First-principles data

Fe4Co4PtNi (space group Amm2), at 15 GPa by WC -> magnetic moment 1.50 Bohr magnetons per atom